Computed values

MACE-MPA-0 (machine-learned potential) predicts that intermetallic BaPt$_{2}$Li$_{4}$ in No. 139 (remark: without LO-TO splitting) has a highest zone-center phonon of 395 cm-1. rVV10 gives HfTaSe2Te2 in P2/m a lowest optical phonon at the zone centre (negative if imaginary) of 67.00 cm⁻¹. HSE03+SOC predicts that the zinc platinum arsenide ZnPtAs in No. 216 (using the MgPtAs cell parameters) has a lowest optical phonon at the zone centre (negative if imaginary) of 109.5 cm⁻¹. LDA gives BaSrBiAsO6 in R3 a formation energy of -2.34 eV/atom. r2SCAN-L gives intermetallic ZnPtAl$_{5}$ in No. 123 a formation energy of -0.29 eV/atom. r2SCAN+D3(BJ)-ATM gives intermetallic TiMo$_{3}$ in No. 123 a volume of 15.4 Å³/atom. r2SCAN predicts that GaAlBaB$_{2}$O$_{7}$ in No. 146 (-1.2% axial strain in the [11$\bar{2}$0] direction) (remark: without LO-TO splitting) has a highest zone-center phonon of 1312 cm-1. r2SCAN gives ruthenium monosilicide (RuSi) in No. 62 (using the PtSi cell parameters) (remark: without LO-TO splitting) a highest zone-center phonon of 333 cm-1. MACE-MPA-0 (machine-learned potential) gives the sodium indium gallium oxide Na$_{3}$In$_{2}$GaO$_{6}$ in No. 162 (+2% axial strain in the [0001] direction) a volume of 12.7 Å³/atom. HSE06 predicts that RuNb$_{3}$CN$_{2}$ in No. 71 has a formation energy of -0.68 eV/atom. PBEsol gives InGa5Sb6 in P31m a shear modulus (Hill average) of 27.75 GPa, a Young's modulus (Hill average) of 70.08 GPa, an elastic constant C11 of 89.94 GPa, an elastic constant C12 of 33.20 GPa, an elastic constant C13 of 23.33 GPa and an elastic constant C33 of 103.7 GPa. revM11 gives the cobalt platinum fluoride CoPtF$_{6}$ in No. 148 a largest spin moment on one atom of 2.803 μB. rev-vdW-DF2 predicts that the lanthanum platinum silicide LaPtSi in No. 109 has a volume of 22.0 Å³/atom. HSE06 gives Nb$_{2}$Hf$_{2}$CN$_{2}$ in No. 44 a formation energy of -1.14 eV/atom. r2SCAN predicts that intermetallic AuCu$_{5}$ in No. 189 has a density of 11.34 g/cm³, a mean distance to the nearest neighbour of 2.576 Å, a lattice constant a of 4.528 Å, a lattice constant c of 4.245 Å and a mean distance from the Cu site to its 12 nearest neighbours of 2.606 Å. SCAN gives the tantalum vanadium nitride TaV$_{2}$N$_{3}$ in No. 186 (remark: doubtful: it includes the strain energy of another functional's geometry) a formation energy of -0.94 eV/atom. mBEEF gives SnCGeSi$_{5}$ in No. 25 a volume of 18.9 Å³/atom. PBEsol gives La2O3 in Pnma a static dielectric constant of 36.1. When La2O3 (P-3m1) is measured, the static permittivity is 30 (approximate). PBEsol gives intermetallic Mg$_{4}$InSn in No. 123 a bulk modulus of 41 GPa. SevenNet-l3i5 (machine-learned potential) predicts that intermetallic WRuCu$_{2}$ in No. 40 has a volume of 13.5 Å³/atom. HSE06 predicts that Cu2HgTiS4 in I-42m has a lattice constant a of 5.525 Å, a lattice constant c of 10.74 Å, a density of 5.104 g/cm³ and a mean distance to the nearest neighbour of 2.327 Å. MACE-MPA-0+D3(BJ) (machine-learned potential) predicts that tetragonal zinc diphosphide (strained +4.5% in shear between [001] and [100]) has an energy relative to the unstrained cell of 3.722 meV/atom and a shear stress of 1.364 GPa. optB88-vdW gives intermetallic Mg$_{3}$La in No. 225 a density of states within about 0.2 eV of the Fermi level of 0.523 states/eV per atom and a mean Fermi velocity of 5.361 10⁵ m/s. PET-OMat-S (machine-learned potential) predicts that the scandium thallium indium chloride ScTl$_{2}$InCl$_{6}$ in No. 146 has a volume of 33.1 Å³/atom.